DFT results

[optB88-vdW//rev-vdW-DF2] Ti(NH2)I(ads) → Ti(NH)I(ads) + H(ads) on TiN(100) with mixed N/Ti termination (remark: this method puts whole depositions too far uphill): ΔE of reaction with adsorbates at infinite separation = 0.57 eV
[RPBE//r²SCAN+rVV10] clean Mo(110), tris(dimethylamino)(methyl)silane adsorbed, lateral cell area: 1.12 nm² (remark: not checked against measurements): non-dissociative adsorption energy (negative if bound) = 1.27 eV
[PW6B95-D3(BJ)//ωB97X-D3(BJ)] reactant complex of the gas-phase protolysis Pt(acac)2 + HCOOH → Pt(HCOO)(acac) + Hacac, singlet; Hacac: acetylacetone (enol), acac: acetylacetonate (remark: not checked against measurements): 298 K enthalpy referenced to the isolated reactants = -34.2 kJ/mol
[r²SCAN ΔSCF on r²SCAN+rVV10 geometries] bare RuAl(110) surface, O atom (bonded to C, and to Al and Ru of the surface) of intact adsorbed HCOOH, θ = 1.00 nm⁻² (remark: its lab check passed, but had no case like this; at best metastable, as a reacted form is lower): O 1s core-level binding energy (CLBE, Fermi-level reference, aligned to one measured peak) = 531.37 eV
[r²SCAN on HSE06 geometries] β-Si3N4 in P63/m, C on N's site next to P on Si's site, charge -1, spin 1/2, on the N site with 3 Si at a mean 1.74 Å, about Cs symmetry, nucleus: N with 2 Si at 1.68 to 1.71 Å and 1 P at 1.82 Å, 1.82 Å from the atom with the most spin, mean of 2 alike (remark: this charge is never the stable one): e²Qq/h (¹⁴N) = -2.43 MHz, site spin magnetisation (Voronoi-cell integration) = 0.156 electrons
[r²SCAN on HSE06 geometries] alpha-quartz SiO2 in P3_221, #154, pair made of a missing oxygen atom and zirconium replacing silicon, charge +1, spin 1/2, about C1 symmetry, nucleus: O with 2 Si at 1.59 to 1.65 Å, 1.59 Å from the atom with the most spin (remark: this charge is never the stable one): eQV_zz/h at the ¹⁷O nucleus = -4.95 MHz, site spin magnetisation (Voronoi-cell integration) = 0.076 electrons
[a collision-limit estimate on r²SCAN-D4//PBE0-D3(BJ) with Lindemann falloff] gas-phase reaction Al(CH3CH(CH2)CH3)3 → Al(CH3CH(CH2)CH3)2(CH3CHCH2) + CH3 (remark: not checked against measurements): decadic logarithm of the maximum rate coefficient in s⁻¹ at 300 °C in 100 Pa of N2 = -5.9
[ωB97M-V//PBE0-D3(BJ)] gas-phase reaction TiCpH3 → TiCpH2 + H (remark: not checked against measurements): enthalpy of bond dissociation at 298 K = 227.2 kJ/mol, G(products) − G(reactants) at 298 K and 1 bar = 186 kJ/mol, G(products) − G(reactants) at 500 K and 1 bar = 156 kJ/mol, G(products) − G(reactants) at 700 K and 1 bar = 127 kJ/mol